{"compound": "Ga2AlTe3", "space_group": "C2/m", "method": "r2SCAN+rVV10", "mass per unit volume [g/cm³]": 4.94, "signed distance to the hull of all other phases (positive above) [meV atom⁻¹]": 11, "cohesive energy (E_coh) [eV atom⁻¹]": 3.31}
{"compound": "monoclinic Ti9N", "space_group": "C2/m, monoclinic", "method": "DFT-PBE", "mass per unit volume [g/cm³]": 4.60, "signed distance to the hull of all other phases (positive above) [meV atom⁻¹]": 28, "cohesive energy (E_coh) [eV atom⁻¹]": 5.65, "total DOS at the Fermi energy [per eV per atom]": 0.94}
{"compound": "orthorhombic BiRhTe3", "space_group": "Pnma, orthorhombic", "method": "DFT-PBE", "mass per unit volume [g/cm³]": 7.93, "signed distance to the hull of all other phases (positive above) [meV atom⁻¹]": 53, "cohesive energy (E_coh) [eV atom⁻¹]": 3.39, "total DOS at the Fermi energy [per eV per atom]": 0.03}
{"compound": "triclinic Li2Fe2(SO4)2F3", "space_group": "P1, triclinic", "method": "r2SCAN+U", "mass per unit volume [g/cm³]": 3.39, "signed distance to the hull of all other phases (positive above) [meV atom⁻¹]": 19}